First-principles data

Formula, System, Theory, Remark, Isotropic average Tr(A)/3 of the ⁶⁹Ga hyperfine tensor [MHz], Principal value of A(⁶⁹Ga) with the smallest magnitude [MHz], ⁶⁹Ga HFC tensor principal value of intermediate magnitude [MHz], Principal ⁶⁹Ga HFCC (largest in magnitude) [MHz]
amorphous oxide with a metal composition of In:Ga:Zn = 1:3:2, "Ga atom (neighbours O at 1.81, 1.85 and 1.85 Å; nearest metal In at 2.83 Å; 2.79 Å from the defect) with the most spin in its sphere at an O vacancy holding one H (charge 0; as H on metal; the missing O was bonded to 2 Ga and 1 Zn; nearest metals Ga at 1.7 Å, Zn at 2.0 Å, Ga at 2.8 Å, Ga at 3.3 Å and Ga at 3.3 Å)", LAK on r2SCAN geometries, not checked against measurements; a learned potential made the glass; it may ionize in a larger cell; the isotropic part lacks core polarization; this form is never the stable one in HSE06, 2006, 1937, 1940, 2143